According to PBE, orthorhombic Pb2TiSnO6 [Pmm2] has a directionally averaged hole effective mass (harmonic mean) of 0.571 m_e.